First-principles data

[r²SCAN] Ca3N4U (#139): crystallographic density D_x = 5.84 g/cm3, E_hull (compound itself excluded from the hull) = 12 meV atom⁻¹, cohesive energy per atom = 5.36 eV per atom
[r2SCAN+rVV10] BeHgS2 (#122): crystallographic density D_x = 5.99 g/cm3, E_hull (compound itself excluded from the hull) = 41 meV atom⁻¹, cohesive energy per atom = 3.39 eV per atom